Relaxed structures from a DFT study of the C vacancy at the Si core of the basal 90° Shockley partial in SiC (P63mc)

They can include metastable forms and reference structures, such as a clean host or a free molecule. Learned potentials proposed many of the starting structures, and made any amorphous part.

The defect in the dipole's cell (C447Si448, charge +2), relaxed in r2SCAN:
895
Lattice="19.5304 -20.1947 -1.4829 17.7455 20.1947 1.5496 0 0 12.3107" pbc="T T T"
C 7.012 -2.978 -0.085
Si 5.334 -2.252 -0.103
C 19.098 -17.969 -0.028
Si 20.9 -17.345 -0.031
C 20.98 -15.45 -0.009
C 15.684 -15.426 -0.005
Si 17.462 -14.8 -0.003
Si 22.775 -14.828 -0.004
C 17.497 -12.907 0.015
C 22.813 -12.921 0.021
Si 15.735 -12.275 0.017
Si 21.041 -12.286 0.02
Si 26.389 -12.321 0.043
C 10.428 -10.415 0.028
C 15.736 -10.397 0.034
C 21.053 -10.388 0.037
C 26.4 -10.399 0.048
Si 13.963 -9.778 0.035
Si 19.273 -9.759 0.039
Si 24.62 -9.755 0.044
C 8.649 -7.95 0.006
C 29.977 -7.833 0.049
Si 10.421 -7.354 0.038
C 31.816 -5.32 0.028
Si 6.936 -4.85 -0.033
Si 28.222 -4.654 0.037
C 33.731 -2.812 0
C 28.229 -2.666 0.013
Si 31.968 -2.156 -0.012
C 13.943 -7.9 0.051
C 19.254 -7.861 0.056
C 24.619 -7.831 0.056
Si 15.698 -7.258 0.058
Si 21.024 -7.23 0.059
Si 26.404 -7.205 0.058
C 10.414 -5.507 0.061
C 15.648 -5.374 0.08
C 20.976 -5.334 0.076
C 26.398 -5.261 0.066
Si 12.14 -4.818 0.082
Si 17.394 -4.726 0.082
Si 22.739 -4.69 0.079
C 12.086 -2.933 0.128
C 17.282 -2.833 0.103
C 22.63 -2.793 0.101
Si 26.37 -2.4 0.075
Si 15.481 -2.218 0.117
Si 20.789 -2.181 0.1
C 15.258 -0.333 0.144
C 20.579 -0.297 0.116
Si 18.764 0.329 0.116
Si 10.321 -2.407 0.154
Si 13.427 0.279 0.193
C 9.898 -0.574 0.45
C 8.31 -0.558 1.099
C 4.437 -2.874 1.448
Si 7.891 -2.39 1.441
C 2.928 -0.317 1.415
C 29.619 -0.211 1.385
Si 4.758 0.293 1.366
C 4.936 2.184 1.43
Si 6.777 2.766 1.437
Si 18.246 -17.331 1.515
C 23.654 -15.471 1.531
C 18.325 -15.44 1.532
Si 14.839 -14.769 1.539
Si 20.11 -14.811 1.534
Si 7.768 -7.347 1.539
C 7.781 -5.493 1.521
C 31.009 -2.77 1.545
Si 2.714 -2.212 1.453
Si 34.672 -2.187 1.533
Si 29.239 -2.076 1.543
C 34.872 -0.292 1.5
Si 36.682 0.334 1.507
Si 31.426 0.385 1.459
C 31.58 2.271 1.52
Si 33.362 2.884 1.525
Si 28.18 3.04 1.55
C 6.818 4.676 1.492
C 12.208 9.775 1.549
Si 10.433 10.427 1.541
Si 15.777 10.407 1.55
C 15.801 12.31 1.53
C 21.1 12.287 1.534
Si 17.586 12.933 1.528
Si 22.872 12.891 1.536
Si 12.248 12.966 1.527
C 17.645 14.826 1.507
C 22.909 14.766 1.512
Si 14.105 15.482 1.506
Si 19.437 15.454 1.502
C 19.553 17.351 1.471
Si 17.811 17.996 1.474
C 14.857 -12.891 1.555
C 20.15 -12.911 1.555
C 25.487 -12.946 1.575
Si 13.093 -12.267 1.558
Si 18.383 -12.281 1.557
Si 23.712 -12.298 1.565
C 13.088 -10.405 1.571
C 18.389 -10.392 1.574
C 23.726 -10.388 1.58
Si 11.313 -9.803 1.569
Si 16.614 -9.763 1.577
Si 21.944 -9.754 1.58
Si 27.293 -9.759 1.591
C 11.303 -7.944 1.578
C 16.591 -7.874 1.594
C 21.934 -7.844 1.595
C 27.3 -7.823 1.596
Si 13.055 -7.296 1.592
Si 18.354 -7.241 1.598
Si 23.712 -7.213 1.598
Si 29.09 -7.195 1.592
C 13.022 -5.424 1.617
C 18.301 -5.352 1.616
C 23.679 -5.296 1.61
C 29.107 -5.255 1.586
Si 9.544 -4.916 1.601
Si 14.754 -4.751 1.624
Si 20.056 -4.711 1.619
Si 25.458 -4.671 1.618
Si 30.942 -4.675 1.57
C 19.942 -2.817 1.636
C 25.403 -2.693 1.62
Si 18.126 -2.199 1.642
Si 23.508 -2.133 1.616
C 23.316 -0.251 1.626
Si 21.442 0.357 1.634
C 10.509 2.084 1.646
C 15.938 2.203 1.643
C 21.245 2.239 1.63
C 26.426 2.377 1.642
Si 12.302 2.768 1.643
Si 17.696 2.842 1.631
Si 22.962 2.912 1.639
C 12.236 4.671 1.6
C 17.613 4.729 1.605
C 22.914 4.782 1.612
C 28.174 4.871 1.558
Si 8.626 5.283 1.559
Si 14.019 5.33 1.599
Si 19.373 5.372 1.602
Si 24.655 5.447 1.602
Si 29.95 5.456 1.554
C 8.636 7.217 1.552
C 13.992 7.239 1.576
C 19.338 7.262 1.581
C 24.642 7.308 1.583
C 29.952 7.319 1.567
Si 12.204 7.859 1.567
Si 17.556 7.883 1.576
Si 22.865 7.904 1.581
Si 28.179 7.927 1.57
C 17.55 9.773 1.556
C 22.856 9.771 1.563
Si 21.088 10.402 1.556
Si 26.397 10.385 1.568
C 9.559 -3.087 1.665
C 14.654 -2.859 1.654
Si 12.868 -2.26 1.677
C 17.925 -0.314 1.656
Si 16.105 0.311 1.673
C 12.579 -0.378 1.758
Si 10.704 0.185 1.889
Si 26.805 0.666 2.128
Si 7.492 0.207 2.747
C 5.618 -0.359 2.877
Si 28.948 0.569 2.929
Si 20.901 -17.344 3.047
Si 6.936 -4.85 3.045
C 7.012 -2.978 2.993
Si 5.333 -2.252 2.975
C 32.241 -0.267 3.007
Si 2.072 0.322 2.963
Si 34.044 0.35 3.039
C 7.684 2.105 2.967
C 2.237 2.214 2.986
Si 4.054 2.826 2.978
Si 5.929 5.33 3.033
C 14.978 14.84 3.048
C 20.29 14.81 3.046
Si 22.072 15.425 3.042
Si 16.783 15.465 3.043
C 16.894 17.364 3.019
C 19.1 -17.969 3.051
C 15.689 -15.423 3.074
C 20.981 -15.45 3.07
Si 17.465 -14.798 3.076
Si 22.775 -14.828 3.074
C 17.499 -12.906 3.094
C 22.813 -12.92 3.099
Si 15.738 -12.272 3.097
Si 21.041 -12.286 3.098
Si 26.388 -12.32 3.121
C 10.428 -10.414 3.106
C 15.737 -10.395 3.113
C 21.053 -10.388 3.114
C 26.399 -10.398 3.126
Si 13.964 -9.777 3.114
Si 19.273 -9.758 3.117
Si 24.62 -9.752 3.122
C 8.649 -7.95 3.084
C 13.943 -7.9 3.129
C 19.255 -7.859 3.133
C 24.619 -7.828 3.134
C 29.978 -7.833 3.13
Si 10.421 -7.354 3.117
Si 15.698 -7.257 3.136
Si 21.026 -7.227 3.137
Si 26.402 -7.189 3.137
C 10.414 -5.507 3.139
C 31.819 -5.323 3.11
C 26.391 -5.249 3.146
Si 28.194 -4.592 3.12
C 33.741 -2.815 3.079
C 28.187 -2.603 3.092
Si 31.982 -2.157 3.073
C 34.203 2.239 3.062
C 29.029 2.419 3.075
Si 9.543 2.69 3.137
Si 30.791 2.962 3.072
C 9.527 4.625 3.116
C 14.934 4.71 3.143
C 20.273 4.742 3.145
C 25.546 4.834 3.138
C 30.816 4.825 3.087
Si 11.319 5.293 3.13
Si 16.706 5.356 3.139
Si 22.021 5.397 3.146
Si 27.3 5.477 3.107
C 11.31 7.218 3.108
C 16.671 7.253 3.117
C 21.993 7.276 3.123
C 27.293 7.33 3.108
Si 9.531 7.858 3.092
Si 14.884 7.872 3.112
Si 20.215 7.891 3.117
Si 25.518 7.922 3.118
C 9.538 9.785 3.081
C 14.883 9.772 3.092
C 20.207 9.772 3.098
C 25.511 9.777 3.109
Si 13.107 10.412 3.085
Si 18.437 10.407 3.091
Si 23.737 10.392 3.1
C 13.129 12.326 3.069
C 18.458 12.302 3.07
C 23.74 12.262 3.08
Si 14.924 12.942 3.066
Si 20.235 12.921 3.069
C 15.648 -5.374 3.158
C 20.98 -5.33 3.151
Si 12.14 -4.818 3.16
Si 17.394 -4.726 3.16
Si 22.746 -4.683 3.155
C 12.086 -2.934 3.206
C 17.282 -2.834 3.18
C 22.652 -2.78 3.16
Si 10.321 -2.407 3.232
Si 15.482 -2.218 3.194
Si 20.806 -2.181 3.169
Si 26.266 -2.086 3.2
C 15.258 -0.334 3.22
C 20.613 -0.296 3.177
Si 18.78 0.329 3.184
Si 24.048 0.389 3.226
C 13.245 2.17 3.194
C 18.606 2.218 3.171
C 23.858 2.271 3.174
Si 15.016 2.819 3.177
Si 20.349 2.859 3.169
Si 25.544 2.987 3.199
C 25.834 -0.236 3.337
Si 13.427 0.279 3.27
C 9.897 -0.574 3.527
C 8.309 -0.558 4.177
Si 4.758 0.293 4.444
C 4.436 -2.874 4.526
Si 7.891 -2.39 4.519
Si 2.713 -2.212 4.531
C 2.927 -0.317 4.494
C 29.666 -0.202 4.459
Si 31.448 0.387 4.547
C 4.935 2.184 4.508
Si 6.776 2.766 4.515
C 19.554 17.351 4.549
C 18.002 19.892 4.529
Si 18.246 -17.331 4.595
C 23.654 -15.471 4.609
C 18.326 -15.44 4.611
Si 14.834 -14.773 4.616
Si 20.11 -14.811 4.613
C 14.855 -12.893 4.632
C 20.15 -12.911 4.633
Si 13.092 -12.268 4.636
Si 18.383 -12.281 4.636
Si 23.712 -12.297 4.643
C 13.088 -10.405 4.65
Si 11.313 -9.804 4.648
Si 7.768 -7.347 4.617
C 7.781 -5.493 4.599
Si 30.935 -4.669 4.646
C 31.008 -2.766 4.619
Si 34.675 -2.187 4.613
Si 29.231 -2.062 4.605
C 34.877 -0.292 4.584
Si 36.684 0.335 4.588
C 31.593 2.275 4.601
Si 33.369 2.887 4.606
Si 28.171 3.038 4.631
C 6.818 4.676 4.57
C 28.177 4.875 4.634
Si 8.625 5.283 4.636
Si 29.951 5.46 4.631
C 8.635 7.217 4.63
C 29.953 7.323 4.644
Si 12.204 7.86 4.645
Si 28.18 7.927 4.649
C 12.208 9.775 4.627
C 17.551 9.773 4.633
C 22.857 9.77 4.641
Si 10.433 10.428 4.621
Si 15.777 10.407 4.628
Si 21.088 10.402 4.634
Si 26.397 10.384 4.647
C 15.801 12.31 4.608
C 21.1 12.286 4.612
Si 17.587 12.933 4.606
Si 22.872 12.891 4.614
Si 12.249 12.965 4.607
C 17.645 14.825 4.585
C 22.909 14.766 4.59
Si 14.108 15.48 4.586
Si 19.437 15.454 4.58
Si 17.812 17.996 4.553
C 25.487 -12.946 4.652
C 18.389 -10.392 4.652
C 23.726 -10.388 4.657
Si 16.614 -9.763 4.655
Si 21.943 -9.755 4.657
Si 27.293 -9.754 4.668
C 11.303 -7.945 4.656
C 16.591 -7.873 4.672
C 21.932 -7.847 4.672
C 27.299 -7.819 4.672
Si 13.055 -7.297 4.67
Si 18.354 -7.241 4.676
Si 23.708 -7.211 4.676
Si 29.085 -7.182 4.666
C 13.022 -5.424 4.695
C 18.302 -5.352 4.693
C 23.672 -5.304 4.688
C 29.099 -5.241 4.656
Si 9.544 -4.916 4.679
Si 14.754 -4.751 4.701
Si 20.058 -4.71 4.694
Si 25.449 -4.648 4.699
C 9.559 -3.087 4.742
C 14.655 -2.859 4.731
C 19.949 -2.815 4.707
C 25.367 -2.743 4.72
Si 18.131 -2.199 4.716
Si 23.497 -2.151 4.718
C 17.933 -0.314 4.725
Si 16.108 0.311 4.747
Si 21.424 0.346 4.733
C 10.509 2.084 4.723
C 15.938 2.203 4.719
C 21.246 2.233 4.71
C 26.43 2.391 4.721
Si 12.302 2.768 4.72
Si 17.696 2.84 4.707
Si 22.975 2.887 4.716
C 12.236 4.671 4.678
C 17.613 4.728 4.682
C 22.919 4.766 4.685
Si 14.018 5.33 4.676
Si 19.373 5.371 4.679
Si 24.657 5.438 4.682
C 13.992 7.239 4.653
C 19.338 7.261 4.658
C 24.643 7.302 4.659
Si 17.556 7.882 4.653
Si 22.866 7.902 4.658
Si 12.868 -2.26 4.754
C 12.578 -0.378 4.835
C 23.236 -0.272 4.754
Si 10.704 0.185 4.967
Si 26.653 0.557 4.974
Si 7.492 0.207 5.824
Si 28.85 0.553 5.932
C 5.618 -0.359 5.954
Si 2.071 0.322 6.043
C 7.684 2.105 6.044
C 19.097 -17.97 6.131
Si 20.899 -17.345 6.126
C 20.98 -15.451 6.148
Si 6.936 -4.85 6.123
C 7.012 -2.978 6.071
Si 5.333 -2.252 6.053
Si 31.978 -2.156 6.149
C 32.244 -0.267 6.096
Si 34.042 0.35 6.124
C 2.237 2.214 6.064
C 34.204 2.239 6.143
C 29.005 2.396 6.145
Si 4.054 2.826 6.056
Si 30.77 2.948 6.144
Si 5.929 5.33 6.111
C 13.129 12.325 6.148
C 18.458 12.301 6.148
Si 14.924 12.941 6.145
Si 20.235 12.921 6.147
C 14.979 14.839 6.127
C 20.29 14.809 6.124
Si 22.072 15.425 6.12
Si 16.783 15.465 6.122
C 16.896 17.363 6.098
C 15.684 -15.426 6.151
Si 17.461 -14.8 6.153
Si 22.775 -14.828 6.152
C 17.497 -12.908 6.171
C 22.813 -12.921 6.176
Si 15.736 -12.275 6.174
Si 21.041 -12.287 6.176
Si 26.388 -12.319 6.198
C 10.428 -10.417 6.184
C 15.736 -10.397 6.19
C 21.053 -10.389 6.192
C 26.399 -10.397 6.203
Si 13.963 -9.778 6.192
Si 19.273 -9.759 6.195
Si 24.62 -9.752 6.199
C 8.649 -7.951 6.162
C 13.943 -7.9 6.207
C 19.253 -7.861 6.211
C 24.618 -7.829 6.211
C 29.976 -7.83 6.205
Si 10.421 -7.355 6.194
Si 15.698 -7.258 6.214
Si 21.023 -7.231 6.214
Si 26.401 -7.186 6.214
C 10.414 -5.507 6.216
C 15.649 -5.374 6.235
C 20.973 -5.336 6.23
C 26.388 -5.258 6.224
C 31.816 -5.322 6.186
Si 12.14 -4.818 6.238
Si 17.395 -4.726 6.236
Si 22.739 -4.693 6.233
Si 28.185 -4.587 6.191
C 33.738 -2.814 6.157
C 28.175 -2.605 6.163
C 18.603 2.217 6.249
Si 9.543 2.69 6.214
Si 20.348 2.858 6.244
C 9.527 4.625 6.193
C 14.934 4.71 6.22
C 20.273 4.742 6.221
C 25.544 4.831 6.22
C 30.81 4.817 6.163
Si 11.319 5.294 6.207
Si 16.705 5.355 6.216
Si 22.024 5.39 6.22
Si 27.298 5.473 6.183
C 11.31 7.218 6.185
C 16.67 7.253 6.195
C 21.995 7.271 6.199
C 27.294 7.328 6.186
Si 9.53 7.859 6.17
Si 14.884 7.872 6.189
Si 20.217 7.889 6.194
Si 25.519 7.917 6.196
C 9.537 9.785 6.159
C 14.883 9.772 6.17
C 20.208 9.77 6.175
C 25.51 9.774 6.186
Si 13.107 10.411 6.164
Si 18.438 10.406 6.169
Si 23.738 10.391 6.177
C 23.74 12.262 6.158
C 12.086 -2.934 6.283
C 17.285 -2.833 6.255
C 22.63 -2.795 6.251
Si 10.321 -2.407 6.309
Si 15.484 -2.218 6.27
Si 20.796 -2.184 6.252
Si 26.236 -2.084 6.273
C 15.259 -0.333 6.295
C 20.581 -0.301 6.264
Si 13.427 0.279 6.346
Si 18.767 0.327 6.265
Si 24.044 0.377 6.317
C 13.245 2.17 6.271
C 23.862 2.263 6.256
Si 15.016 2.818 6.253
Si 25.56 2.977 6.262
C 25.841 -0.227 6.448
C 9.898 -0.574 6.605
C 8.31 -0.558 7.255
C 29.608 -0.199 7.507
Si 4.758 0.293 7.522
C 4.437 -2.874 7.604
Si 7.891 -2.391 7.596
Si 2.714 -2.212 7.609
C 2.928 -0.317 7.572
Si 31.403 0.387 7.611
C 4.936 2.184 7.586
Si 6.777 2.766 7.593
C 6.818 4.676 7.648
C 19.553 17.351 7.628
Si 17.811 17.996 7.632
C 17.999 19.893 7.611
Si 18.239 -17.333 7.672
C 23.654 -15.471 7.687
C 18.322 -15.442 7.689
Si 14.828 -14.778 7.693
Si 20.108 -14.812 7.69
C 14.853 -12.897 7.71
C 20.149 -12.913 7.711
C 25.487 -12.946 7.73
Si 13.089 -12.273 7.714
Si 18.381 -12.283 7.713
Si 23.712 -12.298 7.72
C 13.087 -10.409 7.727
C 18.389 -10.393 7.73
C 23.725 -10.389 7.734
Si 11.313 -9.805 7.725
Si 16.614 -9.764 7.733
Si 21.942 -9.756 7.735
Si 27.293 -9.756 7.744
C 11.303 -7.945 7.733
C 27.299 -7.822 7.749
Si 7.768 -7.348 7.694
Si 13.055 -7.297 7.748
Si 29.084 -7.183 7.741
C 7.781 -5.493 7.676
C 29.096 -5.243 7.73
Si 30.93 -4.668 7.72
C 30.998 -2.765 7.694
Si 34.67 -2.187 7.691
Si 29.214 -2.061 7.665
C 34.865 -0.291 7.671
Si 36.679 0.334 7.671
C 31.578 2.272 7.675
Si 33.357 2.883 7.682
Si 28.158 3.023 7.702
C 28.173 4.865 7.711
Si 8.625 5.283 7.714
Si 29.945 5.453 7.706
C 8.635 7.217 7.708
C 13.992 7.239 7.731
C 19.338 7.262 7.735
C 24.643 7.298 7.74
C 29.952 7.318 7.721
Si 12.204 7.86 7.722
Si 17.556 7.882 7.73
Si 22.867 7.901 7.735
Si 28.179 7.923 7.727
C 12.207 9.776 7.704
C 17.551 9.773 7.711
C 22.857 9.769 7.718
Si 10.432 10.43 7.696
Si 15.777 10.407 7.705
Si 21.089 10.401 7.711
Si 26.397 10.383 7.724
C 15.801 12.31 7.686
C 21.101 12.286 7.69
Si 17.587 12.933 7.684
Si 22.873 12.891 7.691
Si 12.247 12.967 7.684
C 17.645 14.826 7.664
C 22.909 14.766 7.667
Si 14.106 15.481 7.662
Si 19.437 15.454 7.658
C 16.59 -7.875 7.75
C 21.93 -7.849 7.75
Si 18.353 -7.242 7.753
Si 23.706 -7.214 7.752
C 13.022 -5.424 7.772
C 18.299 -5.353 7.772
C 23.668 -5.309 7.768
Si 9.544 -4.916 7.756
Si 14.754 -4.751 7.779
Si 20.055 -4.713 7.773
Si 25.445 -4.655 7.768
C 9.559 -3.087 7.82
C 14.656 -2.858 7.808
C 19.942 -2.818 7.79
C 25.355 -2.751 7.804
Si 12.869 -2.26 7.831
Si 18.126 -2.199 7.796
Si 23.487 -2.157 7.796
C 17.92 -0.314 7.805
C 23.209 -0.28 7.831
Si 16.103 0.31 7.825
Si 21.403 0.345 7.808
C 10.509 2.084 7.801
C 15.936 2.203 7.796
C 21.242 2.233 7.786
C 26.419 2.386 7.805
Si 12.302 2.768 7.798
Si 17.694 2.841 7.784
Si 22.974 2.886 7.787
C 12.236 4.671 7.755
C 17.612 4.728 7.759
C 22.917 4.764 7.762
Si 14.018 5.33 7.754
Si 19.372 5.372 7.755
Si 24.659 5.431 7.759
C 12.58 -0.377 7.913
Si 10.705 0.185 8.044
Si 26.607 0.547 8.059
Si 7.492 0.207 8.902
C 5.619 -0.359 9.032
Si 28.786 0.546 8.991
C 7.012 -2.978 9.148
Si 5.334 -2.252 9.13
Si 2.072 0.322 9.12
C 7.684 2.105 9.122
C 2.237 2.213 9.142
Si 4.054 2.825 9.133
C 19.096 -17.97 9.206
Si 20.899 -17.345 9.202
C 20.98 -15.451 9.225
C 15.678 -15.429 9.229
Si 17.458 -14.802 9.231
Si 22.774 -14.828 9.229
C 17.495 -12.909 9.249
C 8.649 -7.951 9.239
Si 6.936 -4.85 9.2
C 33.729 -2.81 9.234
C 28.166 -2.616 9.238
Si 31.963 -2.156 9.222
C 32.186 -0.264 9.18
Si 34.015 0.351 9.205
C 34.191 2.238 9.221
C 28.993 2.382 9.219
Si 30.755 2.942 9.217
C 30.803 4.81 9.24
Si 5.929 5.33 9.188
Si 9.53 7.859 9.247
C 9.537 9.785 9.235
C 14.883 9.772 9.247
Si 13.107 10.412 9.241
Si 18.437 10.407 9.247
C 13.129 12.326 9.225
C 18.458 12.302 9.226
C 23.741 12.261 9.235
Si 14.924 12.942 9.222
Si 20.236 12.921 9.224
C 14.977 14.84 9.205
C 20.29 14.809 9.201
Si 22.072 15.424 9.197
Si 16.782 15.466 9.199
C 16.893 17.364 9.176
C 22.813 -12.921 9.254
Si 15.734 -12.277 9.252
Si 21.041 -12.287 9.253
Si 26.389 -12.321 9.275
C 10.428 -10.417 9.26
C 15.735 -10.398 9.268
C 21.053 -10.39 9.27
C 26.399 -10.399 9.28
Si 13.963 -9.779 9.269
Si 19.272 -9.76 9.272
Si 24.619 -9.755 9.277
C 13.943 -7.901 9.285
C 19.253 -7.861 9.289
C 24.617 -7.832 9.289
C 29.977 -7.834 9.279
Si 10.422 -7.355 9.271
Si 15.697 -7.258 9.292
Si 21.023 -7.231 9.291
Si 26.401 -7.195 9.289
C 10.414 -5.507 9.294
C 15.648 -5.374 9.313
C 20.973 -5.335 9.309
C 26.387 -5.263 9.299
C 31.815 -5.32 9.262
Si 12.141 -4.818 9.315
Si 17.394 -4.726 9.315
Si 22.738 -4.693 9.309
Si 28.185 -4.595 9.262
C 17.282 -2.833 9.335
C 22.632 -2.794 9.337
Si 15.482 -2.217 9.349
Si 20.789 -2.182 9.332
Si 26.235 -2.086 9.332
C 20.564 -0.3 9.341
Si 18.757 0.327 9.342
C 13.244 2.17 9.349
C 18.598 2.218 9.326
C 23.85 2.261 9.336
Si 9.544 2.69 9.292
Si 15.016 2.819 9.332
Si 20.342 2.861 9.318
Si 25.553 2.957 9.339
C 9.527 4.625 9.271
C 14.934 4.71 9.298
C 20.271 4.744 9.298
C 25.543 4.817 9.307
Si 11.319 5.293 9.285
Si 16.705 5.356 9.294
Si 22.02 5.398 9.292
Si 27.297 5.46 9.261
C 11.31 7.218 9.263
C 16.671 7.253 9.272
C 21.993 7.276 9.274
C 27.293 7.318 9.265
Si 14.884 7.872 9.267
Si 20.215 7.891 9.271
Si 25.519 7.916 9.273
C 20.207 9.772 9.253
C 25.512 9.773 9.264
Si 23.738 10.39 9.255
C 12.086 -2.933 9.361
Si 10.322 -2.407 9.387
C 15.258 -0.333 9.375
Si 13.427 0.279 9.425
Si 24.001 0.372 9.38
C 25.795 -0.246 9.543
C 9.898 -0.574 9.682
C 8.31 -0.558 10.332
C 2.929 -0.317 10.648
C 29.469 -0.19 10.625
Si 4.759 0.293 10.599
Si 18.242 -17.332 10.747
C 4.437 -2.874 10.681
Si 7.891 -2.39 10.674
Si 2.714 -2.213 10.686
Si 29.205 -2.075 10.733
C 34.867 -0.293 10.737
Si 36.68 0.334 10.742
Si 31.355 0.395 10.706
C 4.936 2.184 10.663
Si 6.777 2.766 10.67
C 6.818 4.676 10.725
C 17.645 14.826 10.741
C 22.91 14.766 10.745
Si 14.103 15.483 10.739
Si 19.437 15.454 10.735
C 19.553 17.351 10.705
Si 17.811 17.996 10.709
C 18.002 19.892 10.687
C 23.654 -15.471 10.764
C 18.323 -15.442 10.765
Si 14.826 -14.781 10.771
Si 20.108 -14.812 10.767
C 14.851 -12.9 10.788
C 20.149 -12.912 10.788
C 25.487 -12.946 10.807
Si 13.089 -12.272 10.789
Si 18.382 -12.282 10.79
Si 23.712 -12.299 10.798
C 13.087 -10.408 10.803
C 18.389 -10.393 10.808
C 23.726 -10.389 10.812
Si 11.313 -9.805 10.802
Si 16.614 -9.764 10.809
Si 21.942 -9.757 10.812
Si 27.293 -9.76 10.822
C 11.303 -7.945 10.811
C 16.591 -7.874 10.827
C 21.931 -7.848 10.828
C 27.3 -7.825 10.826
Si 7.768 -7.347 10.772
Si 13.055 -7.296 10.825
Si 18.353 -7.242 10.831
Si 23.708 -7.219 10.829
Si 29.088 -7.196 10.815
C 7.781 -5.493 10.754
C 13.022 -5.424 10.85
C 23.671 -5.307 10.846
C 29.103 -5.256 10.8
Si 9.544 -4.916 10.834
Si 25.449 -4.688 10.837
Si 30.934 -4.669 10.796
C 30.989 -2.758 10.77
Si 34.669 -2.186 10.766
C 31.56 2.271 10.755
Si 33.35 2.88 10.76
Si 28.15 2.986 10.779
C 12.236 4.671 10.833
C 17.612 4.729 10.838
C 22.91 4.782 10.834
C 28.165 4.838 10.793
Si 8.626 5.283 10.792
Si 14.019 5.33 10.832
Si 19.372 5.373 10.833
Si 24.656 5.44 10.833
Si 29.939 5.441 10.784
C 8.635 7.217 10.785
C 13.992 7.239 10.809
C 19.338 7.262 10.813
C 24.642 7.303 10.816
C 29.948 7.309 10.8
Si 12.204 7.859 10.8
Si 17.556 7.883 10.808
Si 22.865 7.902 10.812
Si 28.179 7.923 10.802
C 12.208 9.775 10.782
C 17.55 9.773 10.789
C 22.857 9.77 10.796
Si 10.433 10.427 10.772
Si 15.777 10.407 10.783
Si 21.088 10.402 10.789
Si 26.398 10.383 10.801
C 15.801 12.31 10.764
C 21.101 12.286 10.767
Si 17.586 12.933 10.761
Si 22.873 12.89 10.769
Si 12.247 12.967 10.76
C 18.3 -5.353 10.85
Si 14.754 -4.751 10.857
Si 20.055 -4.712 10.851
C 9.559 -3.086 10.897
C 14.655 -2.859 10.887
C 19.94 -2.817 10.871
C 25.371 -2.742 10.882
Si 12.868 -2.26 10.909
Si 18.124 -2.198 10.875
Si 23.47 -2.142 10.882
C 17.922 -0.313 10.889
C 23.174 -0.27 10.9
Si 16.103 0.311 10.906
Si 21.384 0.35 10.882
C 10.509 2.084 10.879
C 15.936 2.203 10.875
C 21.235 2.238 10.862
C 26.411 2.334 10.91
Si 12.302 2.768 10.876
Si 17.694 2.841 10.863
Si 22.955 2.915 10.852
C 12.579 -0.377 10.991
Si 10.705 0.185 11.122
Si 26.281 0.473 11.275
Si 7.492 0.207 11.98
C 5.619 -0.359 12.11
C 32.211 -0.266 12.233
Si 2.072 0.322 12.196
Si 28.763 0.52 12.194
C 7.684 2.105 12.2
C 2.237 2.213 12.218
Si 4.054 2.825 12.211
Si 34.028 0.349 12.268
C 34.195 2.237 12.293
C 28.974 2.359 12.312
Si 30.754 2.931 12.301
C 9.527 4.625 12.349
C 30.796 4.801 12.321
Si 5.929 5.329 12.266
Si 27.299 5.472 12.335
C 11.311 7.218 12.341
C 27.295 7.326 12.34
Si 9.531 7.858 12.325
Si 14.884 7.872 12.345
Si 20.215 7.891 12.35
Si 25.519 7.919 12.35
C 9.538 9.784 12.313
C 14.883 9.772 12.325
C 20.207 9.772 12.331
C 25.511 9.775 12.341
Si 13.107 10.412 12.318
Si 18.437 10.407 12.324
Si 23.737 10.391 12.332
C 13.128 12.326 12.302
C 18.458 12.302 12.303
C 23.74 12.262 12.313
Si 14.923 12.942 12.299
Si 20.235 12.921 12.302
C 14.977 14.841 12.281
C 20.29 14.809 12.279
Si 22.072 15.424 12.275
Si 16.782 15.466 12.276
C 16.892 17.364 12.253
Si 24.036 0.489 12.362
C 13.245 2.17 12.427
C 18.602 2.219 12.406
C 23.827 2.339 12.404
Si 9.543 2.69 12.37
Si 15.016 2.819 12.41
Si 20.345 2.863 12.398
Si 25.546 2.997 12.41
C 14.934 4.71 12.377
C 20.272 4.745 12.377
C 25.545 4.84 12.38
Si 11.319 5.293 12.363
Si 16.706 5.356 12.372
Si 22.02 5.398 12.375
C 16.671 7.253 12.35
C 21.993 7.277 12.355
C 18.002 19.892 13.761
